With SevenNet-l3i5 (machine-learned potential), we obtain for C at the N position (site 1 of 2) in β-Si$_{3}$N$_{4}$ (1 out of 16) a substitution energy E$_{sub}$ of 3.63 eV.

With MACE-MPA-0 (machine-learned potential), we obtain for C substituting for N (next to 1 Cr and 5 Ti) in Ti3CrN4 (P4/mmm) (1 in 16) a substitution energy E$_{sub}$ of 1.37 eV.

Calculations on Sb at the Mo position (next to 6 S) in trigonal CrMo$_{3}$S$_{4}$Se$_{4}$ (P3m1, no. 156) (1 out of 9) with PET-OMat-S (machine-learned potential) (remark: doubtful: it includes the strain energy of another functional's geometry) yield a substitution energy E$_{sub}$ of 4.98 eV.

With r²SCAN, we obtain for Ga at the Ge position in orthorhombic ordered Ge$_{0.25}$Si$_{0.75}$ (Pmc2$_{1}$, no. 26) (1 out of 8) a substitution energy E$_{sub}$ of 0.50 eV.